{"formula": "clean NiSi(010) surface (indexed in Pnma with b as the shortest axis)", "case": "O atom (bonded to H and C, and to Ni of the surface) of intact adsorbed HCOOH, 0.89 nm⁻² coverage", "xc": "PBEsol ΔSCF on r²SCAN+rVV10 geometries", "remark": "its lab check passed, but had no case like this; the thin slab distorts; the surface is metastable, as it has a lower form", "core-level O 1s binding energy (from the Fermi level, calibrated to one measured line) [eV]": 532.93}
{"formula": "gaseous ZrCp(OH)", "case": "name: (cyclopentadienyl)(hydroxo)zirconium", "xc": "r²SCAN-D4//ωB97X-D3(BJ)", "remark": "the singlet is spin-contaminated, so the true gap is probably about twice this", "electronic energy of the singlet relative to the triplet [eV]": 0.15}